Simulation summary

Calculations on MnZnAl3Sb3Te2 (space group R3m) with r²SCAN+rVV10 yield a G-modulus of 24 GPa and a Young's modulus of 63 GPa.
With r²SCAN, we obtain for HfBi (space group Pnma) a G-modulus of 33 GPa and a Young's modulus of 86 GPa.
With r²SCAN+U, we obtain for Tm2CuS2O14Te2 (space group P-1) a G-modulus of 38 GPa and a Young's modulus of 95 GPa.
With r²SCAN, we obtain for vanadium disulfide (space group I-4m2) a G-modulus of 27 GPa and a Young's modulus of 68 GPa.
Calculations on cobalt vanadium oxide (CoVO4) (space group Cc) with r²SCAN+U yield a G-modulus of 90 GPa and a Young's modulus of 233 GPa.
With r²SCAN, we obtain for Pd3SnO8 (space group Pm) a G-modulus of 43 GPa and a Young's modulus of 109 GPa.
With r²SCAN, we obtain for Ni2SnAs (space group P-6m2) a G-modulus of 47 GPa and a Young's modulus of 126 GPa.
Calculations on copper indium gallium selenide (Cu3In8GaSe14) (space group P1) with r²SCAN yield a G-modulus of 16 GPa and a Young's modulus of 42 GPa.
With r²SCAN, we obtain for ordered BeTe0.25Se0.75 (space group P-43m) a G-modulus of 52 GPa and a Young's modulus of 127 GPa.
Calculations on zinc beryllium telluride (ZnBe3Te4) (space group I-42m) with r²SCAN+rVV10 yield a G-modulus of 37 GPa and a Young's modulus of 92 GPa.
With r²SCAN, we obtain for intermetallic HfTa4Ru (space group P4mm) a G-modulus of 84 GPa and a Young's modulus of 221 GPa.
With r²SCAN, we obtain for intermetallic Pd2Ga (space group Pnma) a G-modulus of 46 GPa and a Young's modulus of 127 GPa.